DFT results

| formula | space group | case | theory | remark | result |
|---|---|---|---|---|---|
| InGa6Sb7 | R3 | - | DFT (LDA) | - | volume 28.5 Å³/atom |
| SrCa4MgO6 | C2/m | - | DFT-HSE06 | - | calculated smallest direct gap 5.737 eV; median energy of the optical transitions 11.18 eV |
| Pd6CuAuIn2 | P-1 | (001)-plane biaxial strain: +1.6%, cell clamped out of plane | HSEsol+SOC | - | density of states within about 0.4 eV of the Fermi level 0.291 states/eV per atom |
| Sr2Ti2As2OF2 | I4/mmm | keeping the Sr2Ti2Sb2OF2 lattice | DFT-r2SCAN | - | mean distance to the nearest neighbour 2.427 Å; mean distance from the As site to its 4 nearest neighbours 2.751 Å |
| ordered Hf0.5Ti2.5Sn2 | P4/m | (001) biaxial strain, ε = +0.75% | DFT-r2SCAN | - | lattice constant a 7.453 Å; lattice constant c 3.584 Å; density 7.444 g/cm³; mean distance to the nearest neighbour 2.781 Å; shortest distance from Sn to its first shell of neighbours 2.754 Å; longest distance from Sn to its first shell of neighbours 2.937 Å |
| NiCuAl2 | P4/mmm | - | BEEF-vdW | - | energy of formation -0.44 eV/atom |
| Hf3TaBi2As2 | P3m1 | - | r²SCAN+SOC | - | density of states within about 0.2 eV of the Fermi level 0.360 states/eV per atom |
| ordered Ta0.5Nb0.5S2 | R3m | - | r²SCAN+D3(BJ) | - | bulk modulus 53 GPa |
| TiMnTe4 | C2/m | (100) biaxial strain, ε = +1.6% | rev-vdW-DF2 | - | calculated band gap 0.00 eV |
| BaAuRhP2 | I-4m2 | - | DFT-PBEsol | - | volume 20.5 Å³/atom |
| Sr3CdO4 | Pm-3m | - | DFT-HSE06 | - | volume 16.2 Å³/atom |
| HgCd5S4Te2 | P3m1 | - | MACE-MPA-0 (machine-learned potential) | - | volume 29.7 Å³/atom |
| WTiTe4 | Cmm2 | - | DFT-HSE06 | - | density of states within about 0.2 eV of the Fermi level 0.287 states/eV per atom |
| Ti4CrMoPt2 | P4/mmm | - | AM05 | - | density of states within about 0.2 eV of the Fermi level 0.728 states/eV per atom |
| GeSiO3 | Pm-3m | keeping the GeTiO3 lattice | DFT-r2SCAN | - | onset of strong absorption (10 per μm) 3.498 eV; reflectance at 589 nm 21.36 %; extinction coefficient at 589 nm 0.000; refractive index at 193 nm 1.948; extinction coefficient at 193 nm 2.326 |
| Sn2WMoS8 | P3m1 | -0.5% uniaxial strain along [1-100] | r²SCAN0 | doubtful: the step to a band edge, which was taken from another method's bands, may not hold here | calculated band gap 1.10 eV |